DFT results

With r²SCAN, we obtain for a neutral O vacancy in BiPd3O6 (space group Cmmm) (O-rich) an energy of formation of 1.51 eV.

With r2SCAN+rVV10, we obtain for HgAg<sub>2</sub>SiSeS<sub>3</sub> (space group Pmn2<sub>1</sub>) a ⟨γ⟩_Wulff of 0.39 J/m² and a Wulff area fraction of the main facet family of 36 %.

With r²SCAN, we obtain for MgGd<sub>2</sub>BaO<sub>5</sub> (space group Immm) a heat of formation of -3.36 eV per atom.

With r2SCAN+U, we obtain for hematite (iron sesquioxide) a modulus of rigidity of 93 GPa and an elastic modulus of 243 GPa. As measured, it has a shear modulus of 91 GPa and a Young's modulus of 200 GPa (hematite, approximate).

Calculations on a dilute Nb solute in HfZr3N2 (space group P-3m1) with r²SCAN yield a solution energy of Nb of 0.48 eV, a solution enthalpy ΔH<sub>sol</sub> of Nb at the solid solubility limit of 0.48 eV and a volume change per Nb solute atom of -3.6 Å^3.

With evGW0, we obtain for Ag2ZnSiSeS3 (space group Cm) a calculated band gap of 2.38 eV.

With r²SCAN, we obtain for Co<sub>4</sub>ThPr (space group Pmmm) (remark: 4f moments left out) a highest magnetic moment on any atom of 1.73 μ_B, a volume magnetization μ<sub>0M</sub> of 0.00 T, a Fermi-level spin polarization magnitude of 0.00 % and an E(lowest non-FM order) − E(FM) of -34 meV per magnetic atom.

With r²SCAN, we obtain for MgNa<sub>2</sub>GeO<sub>4</sub> (space group I-4) a magnetic moment per atom of 0.00 Bohr magnetons per atom.

Calculations on CrPdLi<sub>4</sub>O<sub>6</sub> (space group C2) with r2SCAN+rVV10 yield a mass density of 4.54 g/cm^3, a decomposition energy (negative if stable) of 37 meV per atom and a cohesive energy per atom of 4.52 eV per atom.

Calculations on HfTa5Nb6 (space group Immm) with r²SCAN yield a modulus of rigidity of 43 GPa and an elastic modulus of 120 GPa.

With r²SCAN, we obtain for Zn<sub>4</sub>Rh<sub>2</sub>Pr (221) (space group P4<sub>2</sub>/mnm) a γ<sub>surf</sub> of 1.28 J/m².

With an optimally tuned hybrid with spin-orbit coupling, we obtain for AuBiO<sub>3</sub> (space group Pnma) a calculated band gap of 2.06 eV.